DFT results

Task: estimate the MACE-MPA-0 (machine-learned potential) result for the (010) surface of monoclinic SnGeO4 (space group P21/c) (t_film = 4.6 Å).
Answer: surface energy 0.91 J/m²

Task: estimate the vdW-DF-cx result for the (001) surface of tetragonal InGaBi2 (space group P-4m2) (t_film = 9.6 Å) (remark: doubtful: it includes the strain energy of another functional's geometry).
Answer: surface energy 0.43 J/m²

Task: estimate the GGA-PBE result for the (0001) surface of hcp Ni (t_film = 4.1 Å).
Answer: surface energy 1.82 J/m²
Measurements on Ni (Fm-3m) find a mean surface energy of 2.28 J/m².

Q: What does MACE-MPA-0 (machine-learned potential) give for the (001) surface of rock-salt ZrN (space group Fm-3m) (t_film = 6.8 Å)?
A: The surface energy is 1.42 J/m².

Task: estimate the PBEsol+D3(BJ) result for the (0001) surface of rh-In2O3 (t_film = 4.8 Å).
Answer: surface energy 1.64 J/m²

Q: What does GGA-PBEsol give for the (0001) surface of C40 TaSi2 (space group P6422) (6.6 Å film)?
A: The surface energy is 2.60 J/m².

Q: What does SevenNet-l3i5 (machine-learned potential) give for the (11-20) surface of rhombohedral CuTiO2 (space group R-3m) (t_film = 5.8 Å)?
A: The surface energy is 0.90 J/m².

Q: What does GGA-PBE give for the (010) surface of HfTiSi2 (space group P21/m) (3.7 Å film)?
A: The surface energy is 1.89 J/m².